Calculated properties

r²SCAN+rVV10 predicts that the (001) surface of NaGaBiSb3 (space group Pnma) has a surface energy of 0.50 J/m².
r²SCAN+rVV10 gives the (311) face of cubic cesium potassium antimonide a surface energy of 0.41 J/m².